Simulation summary

Q: What does r2SCAN+rVV10 give for orthorhombic Y3GeTe2 in Immm?
A: The magnetization M is 0.00 μB/atom.